Simulation summary

Task: estimate the r2SCAN+rVV10 result for a single Co adatom on a single pseudomorphic layer of Zn on Cu(100) (remark: not checked against measurements; the search for paths was incomplete; the adatom is metastable, as it's lower once it enters or rearranges the surface; a lower route may have been missed; the adatom is partly embedded, or the surface buckles under it; the added element's arrangement is assumed).
Answer: adatom–substrate atom exchange barrier 0.576 eV